crystal	symmetry	case	functional	remark	result
HfCdO3	R-3	in the unit cell of CaHfO3	DFT (PBEsol)	-	Voigt–Reuss–Hill shear modulus 43.56 GPa; polycrystalline Young's modulus (Hill) 118.5 GPa; elastic constant C11 260.3 GPa; elastic constant C12 141.5 GPa; elastic constant C13 84.96 GPa
SnTi8	I4/mmm	-	PET-MAD-S 1.6 (machine-learned potential)	-	Voigt–Reuss–Hill shear modulus 47.90 GPa; polycrystalline Young's modulus (Hill) 123.7 GPa; elastic constant C11 176.6 GPa; elastic constant C12 43.52 GPa; elastic constant C13 80.56 GPa; elastic constant C33 126.6 GPa
AuNaS	Cmcm	-	DFT (PBEsol)	-	Voigt–Reuss–Hill shear modulus 8.03 GPa; polycrystalline Young's modulus (Hill) 21.48 GPa; Poisson's ratio (Voigt–Reuss–Hill average) 0.337; isotropic aggregate VP 2.308 km/s; transverse wave speed cT in a polycrystalline solid 1.143 km/s
Sr2TeCl2	P-3m1	in the unit cell of Ca2TeCl2	r2SCAN+D3(BJ)	-	Voigt–Reuss–Hill shear modulus 21.77 GPa; polycrystalline Young's modulus (Hill) 58.81 GPa; elastic constant C11 86.35 GPa; elastic constant C12 57.92 GPa; elastic constant C13 54.91 GPa
B3Al5Sb7As	R3m	-	PET-MAD-S 1.6+D3(BJ) (machine-learned potential)	-	Voigt–Reuss–Hill shear modulus 38.41 GPa; polycrystalline Young's modulus (Hill) 96.83 GPa; elastic constant C11 114.6 GPa; elastic constant C12 37.91 GPa; elastic constant C13 37.23 GPa; elastic constant C33 158.5 GPa
Lu4AgLi3Se8	P-3m1	-	r2SCAN meta-GGA	-	Voigt–Reuss–Hill shear modulus 26.81 GPa; polycrystalline Young's modulus (Hill) 68.18 GPa; elastic constant C11 108.7 GPa; elastic constant C12 34.24 GPa; elastic constant C13 19.37 GPa
PtCo4Mo2GeSi4	I4mm	-	MACE-MPA-0 (machine-learned potential)	-	Voigt–Reuss–Hill shear modulus 64.32 GPa; polycrystalline Young's modulus (Hill) 177.4 GPa; elastic constant C11 315.6 GPa; elastic constant C12 192.6 GPa; elastic constant C13 217.9 GPa; elastic constant C33 308.0 GPa
Co8TiMn3Ga4	Pm-3m	-	SevenNet-0 (machine-learned potential)	-	Voigt–Reuss–Hill shear modulus 49.89 GPa; polycrystalline Young's modulus (Hill) 135.8 GPa; elastic constant C11 191.2 GPa; elastic constant C12 149.2 GPa; elastic constant C44 87.82 GPa; Poisson's ratio (Voigt–Reuss–Hill average) 0.361
MgSc2Fe	P4/mmm	-	MACE-MPA-0 (machine-learned potential)	-	Voigt–Reuss–Hill shear modulus 35.60 GPa; polycrystalline Young's modulus (Hill) 89.96 GPa; elastic constant C11 141.5 GPa; elastic constant C12 26.06 GPa; elastic constant C13 48.35 GPa; elastic constant C33 67.11 GPa
Ta2FeCo2	Immm	-	EAM (force field)	doubtful: it relaxed to a cell whose proportions differ from the given one's by over 8%	Voigt–Reuss–Hill shear modulus 64.14 GPa; polycrystalline Young's modulus (Hill) 176.2 GPa; Poisson's ratio (Voigt–Reuss–Hill average) 0.373; isotropic aggregate VP 4.947 km/s; transverse wave speed cT in a polycrystalline solid 2.223 km/s; Debye temperature derived from elastic moduli 311.9 K
VLiC2O6	R-3	-	PET-OMat-S (machine-learned potential)	-	Voigt–Reuss–Hill shear modulus 41.31 GPa; polycrystalline Young's modulus (Hill) 103.8 GPa; elastic constant C11 187.1 GPa; elastic constant C12 49.22 GPa; elastic constant C13 25.02 GPa; elastic constant C33 102.5 GPa
Sn2Cd3Se3TeS	Cm	-	PET-OMat-S (machine-learned potential)	-	Voigt–Reuss–Hill shear modulus 5.81 GPa; polycrystalline Young's modulus (Hill) 16.04 GPa; Poisson's ratio (Voigt–Reuss–Hill average) 0.381; isotropic aggregate VP 2.455 km/s; transverse wave speed cT in a polycrystalline solid 1.078 km/s; Debye temperature derived from elastic moduli 113.8 K
Cu4Zr6LuY	I4mm	-	MACE-MPA-0 (machine-learned potential)	-	Voigt–Reuss–Hill shear modulus 41.09 GPa; polycrystalline Young's modulus (Hill) 106.2 GPa; elastic constant C11 136.1 GPa; elastic constant C12 58.06 GPa; elastic constant C13 67.95 GPa; elastic constant C33 107.3 GPa
CrLaO3	Imma	-	MACE-MPA-0 (machine-learned potential)	-	Voigt–Reuss–Hill shear modulus 58.67 GPa; polycrystalline Young's modulus (Hill) 157.0 GPa; Poisson's ratio (Voigt–Reuss–Hill average) 0.338; isotropic aggregate VP 6.102 km/s; transverse wave speed cT in a polycrystalline solid 3.017 km/s; Debye temperature derived from elastic moduli 436.7 K
Ba4P2S	Fd-3m	-	PET-OMAD-S (machine-learned potential)	-	Voigt–Reuss–Hill shear modulus 4.16 GPa; polycrystalline Young's modulus (Hill) 11.89 GPa; elastic constant C11 30.60 GPa; elastic constant C12 27.54 GPa; elastic constant C44 7.90 GPa; Poisson's ratio (Voigt–Reuss–Hill average) 0.431
Ag3Co3Ru2	Pmm2	-	SevenNet-l3i5 (machine-learned potential)	-	Voigt–Reuss–Hill shear modulus 19.29 GPa; polycrystalline Young's modulus (Hill) 55.06 GPa; Poisson's ratio (Voigt–Reuss–Hill average) 0.427; isotropic aggregate VP 3.862 km/s; transverse wave speed cT in a polycrystalline solid 1.377 km/s; Debye temperature derived from elastic moduli 191.8 K